We ran r2SCAN+D3(BJ) on 1T-palladium diselenide (at a pressure of 4 GPa) (remark: doubtful: the k-mesh, or the interpolation on it, may be too coarse) and found that its min. optical phonon freq. at Γ (imag. as negative) is 122.1 1/cm.